[DFT (LDA)] antiparallel MgBr2/HfSe2 heterobilayer (MgBr2 on top) sliding from AbC AcB to AbC BaC stacking, stacking notation starts at the bottom, capitals mark anions, common in-plane lattice imposed on the layers (remark: not checked against measurements): lattice constant = 3.703 Å, change in the electrostatic potential step (vacuum above minus below) = -80.0 mV, switchable 2D polarization (half the magnitude of the change in the vertical dipole per area) = 0.354 pC/m, sliding barrier (out of AbC AcB stacking) = 17.41 meV per unit cell, sliding barrier per area (out of AbC AcB stacking) = 1.466 meV/Å², sliding barrier (out of AbC BaC stacking) = 6.17 meV per unit cell
[DFT (LDA)] HfSSe/ZrS2 van der Waals bilayer sliding from AbC AcB to AbC BaC stacking, upper HfSSe layer with Se facing ZrS2, S facing vacuum and Hf in between, stacking notation starts at the bottom, capitals mark anions, common in-plane lattice imposed on the layers (remark: not checked against measurements): lattice constant = 3.613 Å, change in the electrostatic potential step (vacuum above minus below) = -187.2 mV, switchable 2D polarization (half the magnitude of the change in the vertical dipole per area) = 0.829 pC/m, sliding barrier (out of AbC AcB stacking) = 15.85 meV per unit cell, sliding barrier per area (out of AbC AcB stacking) = 1.402 meV/Å², sliding barrier (out of AbC BaC stacking) = 7.73 meV per unit cell
[rev-vdW-DF2] bilayer of H-WSTe (Te-W-S from the bottom) on H-WSTe (S-W-Te from the bottom) sliding from AbA BaB to AbA CbC stacking, atomic planes listed from the bottom, A/B/C for anions and a/b/c for cations (remark: not checked against measurements): lattice constant (fixed at the lone layer's) = 3.346 Å
[optB86b-vdW] antiparallel bilayer of boron phosphide sliding from Ab Ba to Ab Cb stacking, atomic planes listed from the bottom, A/B/C for anions and a/b/c for cations (remark: not checked against measurements): lattice constant (fixed at the lone layer's) = 3.212 Å
[rev-vdW-DF2] 3-layer stack of α-In2Se3-type In2S3 (fourfold side down) in AbBcA BaAcB AbBcA stacking, atomic planes listed from the bottom, A/B/C for anions and a/b/c for cations (remark: not checked against measurements): lattice constant (fixed at the lone layer's) = 3.891 Å
[rev-vdW-DF2] GaS 4-layer slab, AbbA/BccB/CaaC/BccB stacking, atomic planes listed from the bottom, A/B/C for anions and a/b/c for cations (remark: not checked against measurements): lattice constant (fixed at the lone layer's) = 3.600 Å, electrostatic potential step (vacuum above minus below) = -17.0 mV, out-of-plane 2D polarization (positive upward) = -0.151 pC/m